α-cristobalite SiO2(101) surface with 4.9 Si-H groups per nm², reaction Si-H* + MoOCl4 → Si-Cl* + MoHOCl3, supercell area of 1.63 nm²
functional: r2SCAN+rVV10
Bader charge of the reacting Si atom at the transition state: 3.24 e
Bader charge of the reacting H atom at the transition state: -0.59 e
Bader charge of the reacting Mo atom at the transition state: 2.37 e
Bader charge of the reacting Cl atom at the transition state: -0.65 e